Calculated properties

Q: What does r2SCAN+rVV10 give for K3Zn8Sb6As2 [I4/mmm]?
A: The heat of formation is -0.3 eV/atom.